Formula	Symmetry	Method	Theoretical lowest direct bandgap [eV]
Na₂PtC₂	P3̄m1, No. 164	SCAN	0.498